DFT results

- O-vacancy defect near the Hf0.5Zr0.5O2(100) (orthorhombic)/SiO2 (amorphous) interface, interface 1, 1.8 Å deep in orthorhombic Hf0.5Zr0.5O2, 2 bonds to Hf and 1 to Zr: TASK (remark: one site in one model; one charge is only metastable; the defect moves or rebonds away from this site; the same calculation in HSE06 missed its lab check) CTL (+2/+1) relative to the o-Hf0.5Zr0.5O2 VBM 5.52 eV